Calculated properties

Within HSE06, an Al atom (bonded to 5 O at 1.79 to 2.04 Å; 1.9 Å from the defect's centre; 5.0 Å into the amorphous Al2O3 from the interface) at an O vacancy (charge 0; 4.3 Å into the amorphous Al2O3 from the interface) in a stack of amorphous InGaZnO4 capped with amorphous Al2O3 (remark: one small model of the interface) is found to have a ground-state Al partial charge from intrinsic atomic orbitals of 1.15 e.

Within HSE06, an Al atom (bonded to 3 N at 1.80 to 1.82 Å; 2.4 Å from the defect's centre; 3.3 Å into the Al0.25Ga0.75N from the interface at the Ga face (0001) of Al0.25Ga0.75N) at an N vacancy (charge +3; 4.0 Å into the Al0.25Ga0.75N from the interface at the Ga face (0001) of Al0.25Ga0.75N) in a stack of Al2O3/Al0.25Ga0.75N(0001) (remark: one small model of the interface; the glass has partly ordered) is found to have a ground-state Al partial charge from intrinsic atomic orbitals of 1.11 e.

Within HSE06, an Al atom (bonded to 2 O at 1.74 to 1.78 Å and 1 C at 1.90 Å; 2.9 Å from the defect's centre; 0.4 Å into the amorphous Al2O3 from the interface at the C face (000-1) of 4H-SiC) at an O vacancy (charge +2; 1.8 Å into the amorphous Al2O3 from the interface at the C face (000-1) of 4H-SiC) in a stack of heterostructure of Al2O3 on 4H-SiC with (0001) substrate orientation (remark: one small model of the interface; includes a wider rearrangement of the stack; atoms move off their sites) is found to have a ground-state Al partial charge from intrinsic atomic orbitals of 1.14 e.